crystal	space group	system	functional	remark	result
OH-terminated amorphous InGaZnO4 (6.9 OH nm⁻²)	-	O atom (in Cl2HOSi; bonded to H and Si; donating an H bond to O) of the adsorbed product of the step O-SiCl3* + H2O → O-SiCl2(OH)* + HCl (earlier: SiCl4 binds at O-H and loses Cl as HCl), θ = 0.86 nm⁻²	PBEsol ΔSCF on r2SCAN+rVV10 geometries	not checked against measurements; one small patch, and a learned potential made the glass; the surface is metastable, as it has a lower form; the product may have lower forms	shift in O 1s core ionisation energy relative to oxygen attached to 2 H in H2O gas -3.13 eV
the gas-phase dissociation FeCpEt(CO)2 → FeEt(CO)2 + Cp	-	-	ωB97M-V//ωB97X-D3(BJ)	not checked against measurements	energy required to break the bond at T = 0 K 3.24 eV
Ti(CH3CH(CH3)O)4 adsorbed on Si-terminated C54-TiSi2(111) precovered with 7.7 Cl per nm²	-	1.82 nm² cell	rev-vdW-DF2	the surface itself rearranges; an adsorbed state may be short-lived; may include a further rebuilding of the surface	d_max(C-C) within the adsorbate 1.53 Å; longest titanium-oxygen bond length in the adsorbate 1.82 Å; longest carbon-oxygen bond length in the adsorbate 1.42 Å
the gas-phase ion-pair formation e⁻ + YH(OEt)2 → Y(OEt)2⁺ + H⁻ + e⁻	-	-	CCSD(T)//ωB97X-D3(BJ)	not checked against measurements	thermochemical onset at 0 K 7.63 eV
ordered Ga0.75Al0.25P	P-43m	Nb_Al, ordered alloy	DFT (r2SCAN)	this charge state isn't settled	Bader charge on Nb for defect charge state q = -1 1.23 e
wurtzite AlN	-	Y_Al, total magnetic moment 1 μB for q = +1 and 0 μB for q = 0	DD-r2SCAN + one-dimensional multiphonon theory with HSE06 coupling	such values missed their lab check badly, and real capture can be far faster	direct multiphonon-emission cross section for valence-band hole capture at room temperature, q = 0 1.4e-15 cm²
HfZrO4	Pc	Ga on Hf's site next to Ta on Hf's site, polar orthorhombic phase, Hf and Zr in alternate (001) planes, charge -2	DFT (r2SCAN)	such values missed their lab check	initial-state O 1s core-level binding-energy shift relative to the perfect crystal (single atom 3.1 Å from the defect center, lower value of the 2 inequivalent sites at that distance) -0.59 eV; initial-state O 1s core-level shift (CLS, binding-energy scale) from pristine bulk for one atom in the shell 3.1 Å from the defect center, higher in value of the shell's 2 site classes -0.17 eV; initial-state O 1s core-level shift ΔEB with respect to the perfect crystal for the atom at 3.5 Å from the defect centre -0.21 eV; initial-state O 1s core-level shift ΔEB with respect to the perfect crystal for the atom at 3.6 Å from the defect centre -0.80 eV; initial-state O 1s core-level shift ΔEB with respect to the perfect crystal for the atom at 3.7 Å from the defect centre -0.35 eV; initial-state O 1s core-level shift ΔEB with respect to the perfect crystal for the atom at 3.8 Å from the defect centre 0.10 eV
MoF6* + Si* → MoF5* + SiF* on Si-terminated Mo3Si(110) with a Si precoverage of 8.9 per nm²	-	surface cell area 1.35 nm²	rev-vdW-DF2	the barrier may be far too high, as the path may not begin at the reactant's lowest pose; the barrier may be too low, as DFT didn't follow the whole path; DFT didn't follow the whole path	stretched Mo-F bond length in the TS geometry (bond breaking) 1.98 Å; F-Si separation at the saddle point for the nascent bond 2.23 Å; absolute value of the transition-state imaginary frequency, frozen slab 119 cm-1; q_Bader(ads) at the TS -0.43 e; ZPE correction to the forward barrier -0.01 eV